First-principles data

r2SCAN on r2SCAN+rVV10 geometries gives a vacuum-separated Hf₀.₅Zr₀.₅O₂ (111) slab containing 3 cation planes and constructed from the non-centrosymmetric orthorhombic structure (space group Pca2_1) (polar axis: c, ordering: alternate Hf and Zr planes, adsorbate loading per face: 4 H₂O per 45 Å²) (remark: not checked against measurements; some molecules are loosely bound and turn easily; sensitive to the arrangement of H) a vacuum-level shift on going from the negatively to the positively polarised face of -2.38 eV.
r2SCAN+rVV10 gives a vacuum-separated HfO₂ (111) slab containing 5 cation planes and constructed from the non-centrosymmetric orthorhombic structure (space group Pca2_1) (c as the polar axis, biaxial strain of -3%, OH⁻/H⁺ adsorbed on the positive/negative polar surfaces, 1 each per 42 Å²) (remark: not checked against measurements; sensitive to the arrangement of H) a vacuum-level shift on going from the negatively to the positively polarised face of 0.03 eV.
r2SCAN+rVV10 gives a vacuum-separated ZrO₂ (001) slab containing 4 cation planes and constructed from the non-centrosymmetric orthorhombic structure (space group Pca2_1) (polar axis ∥ c, H₂O adsorbed on both sides (2 per side per 27 Å² cell), the positive side losing 1 H⁺ per cell to the negative side) (remark: not checked against measurements; sensitive to the arrangement of H) a vacuum-level shift on going from the negatively to the positively polarised face of 0.39 eV.